First-principles data

optB88-vdW//rev-vdW-DF2 run on adsorbed Si3H8 reacting with adsorbed Cl to give adsorbed SiH3SiH2SiH2 plus adsorbed HCl on the Si-terminated (10-12) surface of TaSi2 precovered with 7.9 Cl per nm², 1.53 nm² cell (remark: the same calculation in rev-vdW-DF2 missed its lab check on clean surfaces' barriers; the layer has a lower arrangement that the search missed; the barrier may be too high, as the path starts above the reactants' lowest state; the surface itself rearranges; the layer rearranges into a higher form than its reference, and a lower one may exist; may include a further rebuilding of the surface; the clean surface was searched harder than the layer; it binds differently on the clean surface; the clean surface's value is doubtful) finished: energy of the transition state less that on the clean surface, both relative to the gas = 2.84 eV